Formula; Symmetry; Functional; Remark; Result
trigonal HfO6TiW; P312; PBEsol; -; lowest optical phonon at the zone centre (negative if imaginary) 84.64 cm⁻¹
IrRhZnSi; F-43m; r²SCAN+rVV10+SOC; -; energy of formation -0.56 eV per atom
NbAl; Cm; HISS; -; calculated band gap 0.00 eV
monoclinic CrLi3Mo2O6; C2/m; SOGGA11; "not the ground state; doubtful"; energy of formation -1.68 eV per atom